α-cristobalite SiO$_2$(101) slab with 4.9 single Si–OH groups per square nanometer of surface, reaction O-GaEt2* + N2O → O-GaEt(OEt)* + N2 (oxidant's insertion; following O-H* + GaEt3 → O-GaEt2* + C2H6; the grafted Ga is bonded to one O and one OH of the surface), 1.63 nm² cell by transition-state theory on HSE06-D3(BJ)//r2SCAN+rVV10 with a CCSD(T) cluster correction (remark: not checked against measurements) => decadic logarithm of the unimolecular rate constant (s⁻¹) for reaction of the adsorbed complex at 300 °C -4.2, decadic logarithm of the unimolecular rate constant (s⁻¹) for reaction of the adsorbed complex at 400 °C -1.7
bare Ge(100), with buckled dimers (p(2×2)), reaction Ti(NMe2)3* → Ti(NMe2)2* + NMe2* (further dissociation; following Ti(NMe2)4 → Ti(NMe2)3* + NMe2*; the grafted Ti is bonded to one Ge of the surface), 1.28 nm² cell by transition-state theory on HSE06-D3(BJ)//r2SCAN+rVV10 (remark: not checked against measurements; the reference surface isn't in its lowest form) => log10[k(100 °C)/s⁻¹] -29.7, log10[k(200 °C)/s⁻¹] -20.6, log10[k(300 °C)/s⁻¹] -14.8, log10[k(400 °C)/s⁻¹] -10.6
slab of Si$_{0.5}$Ge$_{0.5}$(100) with OH and H bonded to the Si and Ge atoms of each dimer, respectively, on alternating sides of the row, etch step (*GeH)(*Si)2Si(OH) + HF(g) + H2O(g) → (*Si)2SiF(OH) + *GeH2 + H2O(g) (HF breaking the Si-Ge dimer bond, with H2O as the proton's relay), at the Si that starts bonded to O at 1.66, Si at 2.35, Si at 2.36 and Ge at 2.47 Å, whose 2.47 Å bond breaks, 1.22 nm² cell by transition-state theory on rev-vdW-DF2//r2SCAN+rVV10 (remark: r2SCAN+rVV10 missed its lab check on barriers; one random arrangement of the alloy) => decadic logarithm of the barrier-crossing rate constant in s⁻¹ from the adsorbed state at 25 °C -1.7, decadic logarithm of the barrier-crossing rate constant in s⁻¹ from the adsorbed state at 250 °C 3.6, decadic logarithm of the barrier-crossing rate constant in s⁻¹ from the adsorbed state at 600 °C 6.3
Ru(10$\bar{1}$0) with a terrace Cl coverage of 6.5 nm⁻², etch step *RuO2 + *Cl → RuO2Cl(g) (the Ru is an adatom, and takes Cl from the terrace), 0.92 nm² cell by transition-state theory on r2SCAN+rVV10 (remark: not checked against measurements; r2SCAN+rVV10's magnetism here may be an artefact; the products lie above the transition state) => lg(k/s⁻¹) for passage over the barrier at 25 °C 3.9, lg(k/s⁻¹) for passage over the barrier at 250 °C 7.6, lg(k/s⁻¹) for passage over the barrier at 600 °C 9.7